With GGA-PBEsol, we obtain for Ru_Ni at the NiAl(110)/α-quartz SiO<sub>2</sub>(0001) coincidence interface with O-terminated SiO<sub>2</sub> (one impurity atom per 1.74 nm², near-coincidence match of 15:8 surface cells, in-plane rotation 30°, misfit accommodated by straining SiO<sub>2</sub> 2.9% and 0.8%) (remark: the same calculation in r2SCAN missed its lab check; an idealized interface, with no sites tried inside the SiO2; the partner has distorted; the fracture surfaces are metastable; the conductor would break within itself first; the bare oxygen-rich face may have a lower form) a change in ideal work of separation per segregant atom, Rice-Wang thermodynamic model, segregant on the NiAl fracture surface (negative if embrittling) of -0.15 eV.

With r²SCAN, we obtain for O at the Σ17 (530)/[001] STGB of body-centered cubic W (areal solute density 1/0.88 nm⁻²) (remark: only its sign was checked against measurements) a Rice-Wang change in work of separation per solute atom, solute at its most stable site on either fracture surface (negative if embrittling) of -2.88 eV and a W<sub>sep</sub>(segregated) − W<sub>sep</sub>(clean), solute at the lowest-energy site on either fracture surface of -0.53 J m-2.

With GGA-PBEsol, we obtain for Cl at the coincidence-site interface formed by Ru(0001) and low (α) quartz SiO<sub>2</sub>(0001) with O termination (one impurity atom per 0.82 nm², near-coincidence match of 13:4 surface cells, in-plane rotation 13.9°, misfit accommodated by straining SiO<sub>2</sub> -0.9% and -0.9%) (remark: the same calculation in r2SCAN missed its lab check; an idealized interface, with no sites tried inside the SiO2; a lower, rearranged form isn't counted; may depend strongly on the coverage; the fracture surfaces are metastable; the bare oxygen-rich face may have a lower form) a free-surface minus interface segregation energy per solute atom (Rice-Wang, negative = embrittling), with the solute on the Ru fracture surface of -2.54 eV.

With GGA-PBEsol, we obtain for Mn substituting for Al at the coincidence interface of Al-terminated θ-CuAl2(001) with N-terminated WC-type TaN(0001) (one solute atom per 1.08 nm², matched at 3:15 surface cells, rotated by 15°, TaN strained by 0.1% and -3.7%) (remark: the same calculation in r2SCAN missed its lab check; an idealized interface, with no sites tried inside the TaN; may depend strongly on the coverage; the conductor would break within itself first; the fracture surfaces are metastable) a change in ideal work of separation per segregant atom, Rice-Wang thermodynamic model, segregant on the CuAl<sub>2</sub> fracture surface (negative if embrittling) of -0.41 eV.

Calculations on bismuth at the Σ9 (114)[1-10] symmetric tilt grain boundary in bcc molybdenum (areal solute density 1/0.84 nm⁻²) with GGA-PBEsol (remark: only its sign in r2SCAN was checked against measurements) yield a Rice-Wang change in work of separation per solute atom, solute at its most stable site on either fracture surface (negative if embrittling) of -2.76 eV.

With GGA-PBEsol, we obtain for Mg on the Mo site at the coincidence interface between tetragonal MoSi<sub>2</sub>(110) and Ti-terminated TiN(111) (one impurity atom per 0.71 nm², near-coincidence match of 4:9 surface cells, in-plane rotation 0.1°, misfit accommodated by straining TiN 0.9% and 0.6%) (remark: the same calculation in r2SCAN missed its lab check; an idealized interface, with no sites tried inside the TiN; the conductor would break within itself first) a change in ideal work of separation per segregant atom, Rice-Wang thermodynamic model, segregant on the MoSi<sub>2</sub> fracture surface (negative if embrittling) of -1.61 eV.

Calculations on Ge impurity at the (10-13) symmetric tilt boundary with [1-210] tilt axis in hexagonal close-packed Ru (areal solute density 1/0.67 nm⁻²) with r²SCAN (remark: only its sign was checked against measurements; the host has moments that may be an artifact) yield a Rice-Wang change in work of separation per solute atom, solute at its most stable site on either fracture surface (negative if embrittling) of -1.49 eV and a W<sub>sep</sub>(segregated) − W<sub>sep</sub>(clean), solute at the lowest-energy site on either fracture surface of -0.36 J m-2.

With GGA-PBEsol, we obtain for Mg at the coincidence interface of Rh(111) with bcc Ta(110) (one solute atom per 0.75 nm², matched at 6:5 surface cells, rotated by 19.5°, Ta strained by -0.4% and -2.4%) (remark: the same calculation in r2SCAN missed its lab check; an idealized interface, with no sites tried inside the Ta; the conductor would break within itself first) a free-surface minus interface segregation energy per solute atom (Rice-Wang, negative = embrittling), with the solute on the Rh fracture surface of -0.64 eV.